Simulation summary

- anatase-phase TiO2 with 1 La substituted for Ti and 1 H inserted interstitially in a cell of 8 formula units, lowest arrangement found, stress-free, space group P1: r²SCAN+rVV10 (remark: not checked against measurements) computed energy gap 2.85 eV